V2.25Cr0.75S4 (C2/m), disordered solid solution / r2SCAN / mean atomic volume 17 Å³ per atom